Computed values

* SrCaAu₂Zn₂ (C2/m, #12): HSE06 average DOS within approximately ±0.4 eV of the Fermi level 0.467 states/eV per atom
* Ca₂IrPtN₂ (Pmmm, #47): LDA formation enthalpy -0.90 eV per atom